First-principles data

PET-MAD-S 1.6 (machine-learned potential) predicts that ScTiAs2 in C2/m, #12 has a transverse speed of sound in a polycrystal of 3.413 km/s and an elastic Debye temperature of 421.1 K.
PET-OMat-S (machine-learned potential) gives Ta2V4FeIr in Pm a transverse speed of sound in a polycrystal of 2.824 km/s and an elastic Debye temperature of 386.3 K.
HSE06 predicts that Rh4Ni2In2BC in I4/mmm, #139 has a transverse speed of sound in a polycrystal of 2.430 km/s and an elastic Debye temperature of 348.2 K.
r2SCAN gives CoPt4Ni in P4/mmm a transverse speed of sound in a polycrystal of 2.360 km/s and an elastic Debye temperature of 326.9 K.
MACE-MPA-0 (machine-learned potential) gives ordered Sr1.5Ca1.5Zn2Ga in P3m1, #156 a transverse speed of sound in a polycrystal of 2.221 km/s and an elastic Debye temperature of 242.0 K.
PET-OMat-S (machine-learned potential) gives RuRh2Co2Al5 in P2/m, #10 a transverse speed of sound in a polycrystal of 3.894 km/s and an elastic Debye temperature of 550.5 K.
SevenNet-l3i5 (machine-learned potential) gives Zn6TeSe5 in C2, #5 a transverse speed of sound in a polycrystal of 2.102 km/s and an elastic Debye temperature of 248.7 K.
PET-MAD-S 1.6 (machine-learned potential) predicts that Sn2PbGeSeTe3 in Pm has a transverse speed of sound in a polycrystal of 1.572 km/s and an elastic Debye temperature of 164.6 K.
PET-OMat-S (machine-learned potential) predicts that Ca4Ag3AuPb8 in I-42m, #121 has a transverse speed of sound in a polycrystal of 1.186 km/s and an elastic Debye temperature of 132.0 K.
SevenNet-l3i5+D3(BJ) (machine-learned potential) gives Ti4Co3IrAs4 in P-43m a transverse speed of sound in a polycrystal of 2.336 km/s and an elastic Debye temperature of 315.8 K.
PBEsol gives BeCdSe2 in Pmc2_1, #26 a transverse speed of sound in a polycrystal of 2.253 km/s and an elastic Debye temperature of 268.4 K.
SevenNet-0 (machine-learned potential) gives Sr3Ca3Sn10 in C2 a transverse speed of sound in a polycrystal of 1.071 km/s and an elastic Debye temperature of 115.5 K.
PET-OMat-S (machine-learned potential) gives Ta6MoW4Co in Imm2, #44 a transverse speed of sound in a polycrystal of 2.230 km/s and an elastic Debye temperature of 292.0 K.
PET-OMAD-S (machine-learned potential) predicts that MoW3Os2Te8 in P1 has a transverse speed of sound in a polycrystal of 1.626 km/s and an elastic Debye temperature of 184.5 K.
HSE06 predicts that GaSi2GeC3N in Pm, #6 has a transverse speed of sound in a polycrystal of 5.936 km/s and an elastic Debye temperature of 880.0 K.
PBEsol predicts that NaLiPbGeCl6 in R3, #146 has a transverse speed of sound in a polycrystal of 1.378 km/s and an elastic Debye temperature of 156.6 K.
r2SCAN gives ordered HfSn0.5Si0.5O4 in Imm2, #44 a transverse speed of sound in a polycrystal of 3.709 km/s and an elastic Debye temperature of 551.9 K.
MACE-MPA-0 (machine-learned potential) predicts that ordered Hf0.5Ti0.5Rh3In2 in Amm2, #38 has a transverse speed of sound in a polycrystal of 1.680 km/s and an elastic Debye temperature of 221.0 K.
PBEsol predicts that PdTl2BrCl5 in I4mm, #107 has a transverse speed of sound in a polycrystal of 1.274 km/s and an elastic Debye temperature of 144.0 K.
MACE-MPA-0 (machine-learned potential) predicts that ordered PdPtNi2Si0.5Ge1.5 in Pm, #6 has a transverse speed of sound in a polycrystal of 1.704 km/s and an elastic Debye temperature of 240.5 K.
PET-OMat-S (machine-learned potential) gives Co2ZrTi2Ge4 in C2/m, #12 a transverse speed of sound in a polycrystal of 2.906 km/s and an elastic Debye temperature of 389.3 K.
r2SCAN predicts that Ta3Si5Ge in C2, #5 has a transverse speed of sound in a polycrystal of 3.947 km/s and an elastic Debye temperature of 529.5 K.
PBEsol predicts that ordered Mg0.5Cd0.5Zn2P2 in C2/m, #12 has a transverse speed of sound in a polycrystal of 2.574 km/s and an elastic Debye temperature of 331.2 K.
MACE-MPA-0 (machine-learned potential) gives ordered ZnGeSb1.5As0.5 in C2, #5 a transverse speed of sound in a polycrystal of 1.818 km/s and an elastic Debye temperature of 200.6 K.